## surface step Al(C2H5)3Cl* + Cu* → Al(C2H5)2Cl* + Cu(C2H5)* on the Al/Cu-terminated (001) surface of η2-CuAl, indexed with axes b < c < a
r2SCAN+rVV10//rev-vdW-DF2 results
remark: this method puts whole depositions too far uphill
reaction energy (each species adsorbed separately): -1.06 eV

## bare GaN(10-10), band of the antisymmetric C-H stretch of CH3 bonded to N (4 modes per cell) at the reacting site after the step SiMe3(NMe2) → SiMe3* + NMe2*, 1.0 nm² cell
DFT-PBEsol results
remark: the product may have lower forms
harmonic wavenumber (intensity-weighted mean): 2909 cm-1